Calculated properties

We ran M06-SX on AlAsInP in Pmm2 ((001) biaxial strain, ε∥ = +3%, ε⊥ = 0) and found that its theoretical direct band gap is 1.612 eV.